Calculated properties

We ran OFR2 on a (110)-oriented surface of TiRhCoZn (space group F-43m) (8.3 Å thick film) (remark: doubtful: it includes the strain energy of another functional's geometry) and found that its E_surf is 2.29 J m⁻².
We ran HSE06 on the (010) surface of BeZnTe2 (space group Pmc21) (21.4 Å film) and found that its nearest-neighbor distance averaged over all atoms is 2.495 Å, its slab thickness d between the centres of the outermost atoms is 19.43 Å and its shortest interatomic distance is 2.438 Å.
When a neutral mercury-site vacancy (VHg) (site 2 of 2) in Cd3Hg2ZnS6 (space group P3m1) (48-atom supercell, referenced to the pure elements) is calculated with r2SCAN (remark: doubtful), the formation energy is 2.59 eV.
Experiment gives LiBiF4 (I41/a) a = 5.264, c = 11.26 Å (scheelite). We ran HSE06 on scheelite-type LiBiF4 and found that its lattice parameter a is 5.288 Å, its c-axis length is 11.25 Å, its D_calc is 6.164 g/cm3, its nearest-neighbor distance averaged over all atoms is 1.980 Å and its shortest interatomic distance is 1.909 Å.
We ran HSE06 on Zn substituting for Ti in A15 Ti3Ir (space group Pm-3n) (16.7% Zn) and found that its average DOS within approximately ±0.4 eV of the Fermi level is 0.729 states/eV per atom.
When a thin film exposing the (001) face of Ca4PtAu (~11 Å thick, indexed on the ordered crystal's axes, outermost Ca replaced by Cd) is calculated with HSE06, the work function Φ is 2.99 eV.
When a substitutional scandium impurity at the niobium site (ScNb) in NbW6Mo (space group P4/mmm) (substitution level 1/4) is calculated with r2SCAN, the ΔE_sub is 0.78 eV.
We ran r2SCAN on a (100)-oriented surface of Zn7Al (space group I4/mmm) (3.9 Å thick film) and found that its E_surf is 1.03 J m⁻².
When a (110)-oriented surface of CaScHf2N4 (space group Imma) (9.1 Å thick film) is calculated with r²SCAN+D3(BJ)-ATM, the average DOS within approximately ±0.2 eV of the Fermi level is 0.141 states/eV per atom.
We ran r2SCAN on a substitutional tungsten impurity at the niobium site (WNb) in NbMoRu6 (space group P4/mmm) (substitution level 1/4) and found that its average DOS within approximately ±0.4 eV of the Fermi level is 0.961 states/eV per atom.
When Ba3P2S8 (space group P-3m1) is calculated with SG4, the threshold energy for strong absorption (10 per micrometer) is 3.286 eV, the reflectance (589 nm) is 20.19 %, the refractive index n (λ = 589 nm) is 2.632, the Im(ñ) at 589 nm is 0.000, the refractive index n (λ = 193 nm) is 2.155 and the Im(ñ) at 193 nm is 1.515.
We ran MS-B86bl on a thin film exposing the (0001) face of Sc4Ir2Si (~15 Å thick, indexed on the ordered crystal's axes, outermost Sc replaced by Ti) and found that its net magnetization is 0.14 μ_B/atom.